Task: estimate the HSE06 (partly with r2SCAN force constants) + T-matrix and Boltzmann transport result for Cl on the C site (Cl_{C}) in 3C-silicon carbide in F4̄3m, No. 216 (charge +1, no free-carrier scattering, 1e20 defects/cm³) (remark: the same calculation in r2SCAN missed its lab check on dopants that give free carriers; the defect's scattering is probably a little low; from a small supercell, whose images affect the defect strongly).
Answer: mean phonon-defect scattering rate τ⁻¹ at a frequency of 2 THz 0.23 ns⁻¹, mean phonon-defect scattering rate τ⁻¹ at a frequency of 3 THz 1.6 ns⁻¹, mean phonon-defect scattering rate τ⁻¹ at a frequency of 4 THz 9.6 ns⁻¹, mean phonon-defect scattering rate τ⁻¹ at a frequency of 6 THz 320 ns⁻¹, mean phonon-defect scattering rate τ⁻¹ at a frequency of 8 THz 150 ns⁻¹ and mean phonon-defect scattering rate τ⁻¹ at a frequency of 12 THz 100 ns⁻¹

Q: What does HSE06 (partly with r2SCAN force constants) + T-matrix and Boltzmann transport give for B on Ga's site in α-Ga2O3 in R-3c (neutral, B relaxed off the site, 1e20 defects/cm³) (remark: the same calculation in r2SCAN missed its lab check; the change in the bonds probably reaches beyond the atoms calculated)?
A: The mean phonon-defect scattering rate τ⁻¹ at a frequency of 1.5 THz is 3.4 ns⁻¹, the mean phonon-defect scattering rate τ⁻¹ at a frequency of 2 THz is 13 ns⁻¹, the mean phonon-defect scattering rate τ⁻¹ at a frequency of 3 THz is 130 ns⁻¹, the mean phonon-defect scattering rate τ⁻¹ at a frequency of 4 THz is 120 ns⁻¹, the mean phonon-defect scattering rate τ⁻¹ at a frequency of 6 THz is 120 ns⁻¹ and the mean phonon-defect scattering rate τ⁻¹ at a frequency of 8 THz is 150 ns⁻¹.

Q: What does r2SCAN + T-matrix and Boltzmann transport give for a substitutional Ga dopant (Ga_{C}) in diamond (carbon) (charge -1, no free-carrier scattering, 1e20 defects/cm³) (remark: this method missed its lab check on dopants that give free carriers)?
A: The mean phonon-defect scattering rate τ⁻¹ at a frequency of 4 THz is 1.7 ns⁻¹, the mean phonon-defect scattering rate τ⁻¹ at a frequency of 6 THz is 20 ns⁻¹, the mean phonon-defect scattering rate τ⁻¹ at a frequency of 8 THz is 520 ns⁻¹, the mean phonon-defect scattering rate τ⁻¹ at a frequency of 12 THz is 96 ns⁻¹, the mean phonon-defect scattering rate τ⁻¹ at a frequency of 16 THz is 99 ns⁻¹ and the mean phonon-defect scattering rate τ⁻¹ at a frequency of 24 THz is 99 ns⁻¹.